According to hybrid DFT (HSE06), interstitial H near the interface of SiO2 on relaxed Si0.25Ge0.75(001) (site 8.6 Å into the Si0.25Ge0.75 layer from interface 1, +1 charge state bonded to 1 Ge + 1 Si, -1 charge state bonded to 1 Si) (remark: one site in one model; this method missed its lab check) has a Fermi level position above the Si0.25Ge0.75 VBM where the stable charge state changes between +1 and -1 of 0.35 eV, a (+1/-1) charge transition level below the CBM of Si0.25Ge0.75 of 0.48 eV, a +1/-1 CTL referenced to the VBM of amorphous SiO2 of 4.72 eV and a thermodynamic transition level (+1/-1), energy below the conduction band minimum of amorphous SiO2 of 2.75 eV.